First-principles data

Crystal, Case, Method, Remark, Thermochemical threshold at 0 K [eV]
the gas-phase dissociative ionization e⁻ + SbF2Cl → SbFCl⁺ + F + 2 e⁻, -, r2SCAN-D4//ωB97X-D3(BJ), not checked against measurements, 13.29
OH⁺ + SiH2 + 2e⁻ fragmentation channel of gas-phase SiH2(OH) under electron impact, -, ωB97M-V//ωB97X-D3(BJ), not checked against measurements, 17.10
gas-phase ion-pair dissociation e⁻ + C3H6 → CH3CCH2⁺ + H⁻ + e⁻, parent molecule: propene, PBE0-D3(BJ)//ωB97X-D3(BJ), not checked against measurements, 11.32
reaction Fe(C6H6)(g) + e⁻ → Fe⁻(g) + C6H6(g), -, PBE0-D3(BJ)//ωB97X-D3(BJ), not checked against measurements, 0.24
the gas-phase dissociative electron attachment e⁻ + Sn(hmds)2 → Sn(hmds) + hmds⁻, hmds: bis(trimethylsilyl)amido, B2GP-PLYP-D3(BJ)//ωB97X-D3(BJ), not checked against measurements, 0.90
the gas-phase dissociative ionization e⁻ + Si(O)HMe → Si(O)H⁺ (rearranged) + CH3 + 2 e⁻, -, B2GP-PLYP-D3(BJ)//ωB97X-D3(BJ), not checked against measurements, 9.82
the gas-phase dissociative electron attachment e⁻ + SnH3(OiPr) → SnH3 + OiPr⁻, -, ωB97M-V//ωB97X-D3(BJ), not checked against measurements, 1.57
"gas-phase electron–NH2I collision process yielding the NH2⁺ fragment ion, a neutral I atom and 2 free electrons", -, B2GP-PLYP-D3(BJ)//ωB97X-D3(BJ), not checked against measurements, 12.81
the gas-phase ion-pair formation e⁻ + Ta(vinyl)Cl4 → Ta(vinyl)Cl3⁺ + Cl⁻ + e⁻, -, r2SCAN-D4//ωB97X-D3(BJ), not checked against measurements, 6.98
the gas-phase ion-pair formation e⁻ + InO(OH) → In(OH)⁺ + O⁻ + e⁻, -, CCSD(T)//ωB97X-D3(BJ), not checked against measurements, 10.17
gas-phase dissociative ionization e⁻ + ZrEtCl → ZrCl⁺ + C2H5 + 2 e⁻, -, B2GP-PLYP-D3(BJ)//ωB97X-D3(BJ), not checked against measurements; a ground state's spin is unsure, 9.47
"gas-phase electron–CFClI2 collision process yielding the CClI2⁺ fragment ion, a neutral F atom and 2 free electrons", -, B2GP-PLYP-D3(BJ)//ωB97X-D3(BJ), this method's mean absolute error is over its lab check's limit, 11.74
"gas-phase reaction e + SnH2(SiH3) → SnH2⁺ + SiH3 + 2e (dissociative ionization, cation as a weakly bound fragment complex)", -, ωB97M-V//ωB97X-D3(BJ), not checked against measurements, 9.47
gas-phase dissociative ionization e⁻ + acnac → CH3C(O)CHC(CH3)N⁺ (rearranged) + CH3 + 2 e⁻, parent molecule: the neutral radical of the 4-methylamino-3-penten-2-onato ligand, B2GP-PLYP-D3(BJ)//ωB97X-D3(BJ), not checked against measurements, 8.68
the gas-phase dissociative ionization e⁻ + GeH(SiH3) → GeH⁺ + SiH3 + 2 e⁻, -, B2GP-PLYP-D3(BJ)//ωB97X-D3(BJ), not checked against measurements, 10.15
the gas-phase dissociative electron attachment e⁻ + W(CO)4(CNMe) → W(CO)3(CNMe)⁻ + CO, CNMe: methyl isocyanide, ωB97M-V//ωB97X-D3(BJ), not checked against measurements, 0.38
gas-phase ion-pair dissociation e⁻ + CHF2Cl → CHF2⁺ + Cl⁻ + e⁻, -, r2SCAN-D4//ωB97X-D3(BJ), not checked against measurements, 8.81
gas-phase dissociative electron attachment e⁻ + SnCl4(OMe2) → SnCl3(OMe2) + Cl⁻, -, r2SCAN-D4//ωB97X-D3(BJ), not checked against measurements, -0.21
gas-phase dissociative ionization e⁻ + HfCl2(OMe) → HfCl(OMe) + Cl⁺ + 2 e⁻, -, r2SCAN-D4//ωB97X-D3(BJ), not checked against measurements; the spin-orbit correction may lower a closed shell slightly too much, 18.46
"dissociative (e,2e) reaction of gas-phase TiF3Cl leading to neutral TiF3 and the Cl⁺ ion", -, PBE0-D3(BJ)//ωB97X-D3(BJ), not checked against measurements, 16.99
the gas-phase ion-pair formation e⁻ + SbI2 → SbI⁺ + I⁻ + e⁻, -, r2SCAN-D4//ωB97X-D3(BJ), not checked against measurements, 7.13
gas-phase dissociative electron attachment e⁻ + SiEt3 → SiEt2⁻ + C2H5, -, PBE0-D3(BJ)//ωB97X-D3(BJ), not checked against measurements, 1.97
gas-phase dissociative ionization e⁻ + InMe(OMe)2 → In(OMe)2 + CH3⁺ + 2 e⁻, -, B2GP-PLYP-D3(BJ)//ωB97X-D3(BJ), not checked against measurements, 12.31
the gas-phase ion-pair formation e⁻ + RhBr4 → RhBr3⁺ + Br⁻ + e⁻, -, PBE0-D3(BJ)//ωB97X-D3(BJ), not checked against measurements; a ground state's spin is unsure, 7.73